* trigonal Zn6CdSi42P6 (space group No. 162): r2SCAN+rVV10 ρ_calc 2.63 g/cc, formation energy with respect to competing phases 66 meV per atom, cohesion energy 4.29 eV per atom
* triclinic BaTeO2F4 (space group No. 1): r²SCAN total magnetic moment per atom 0.00 μB per atom